First-principles data

When La incorporated on the Ti sublattice (La_Ti) in anatase TiO2 is calculated with HSE06 (remark: a further charge may be stable; not checked against measurements), the max. stable charge state q is 3 e and the lower end of the stable charge-state range is -1 e.

When Fe in an interstitial position (Fe_i) in 2H-WSe2 is calculated with DD-RSH-CAM (remark: a lower state may be missing; this method missed its lab check), the max. stable charge state q is 2 e and the lower end of the stable charge-state range is 0.00 e.